VPdN2 [I-42d]
functional: PBEsol
volume: 11.6 Å³/atom

Fe4HfSrGe4 [C2/m]
functional: PBEsol
lattice parameter along the a axis: 11.06 Å
unit-cell parameter b: 4.051 Å
length of lattice vector c: 7.609 Å
crystal density: 8.180 g/cm^3
mean NN distance: 2.442 Å
angle β between the conventional lattice vectors a and c: 111.7 °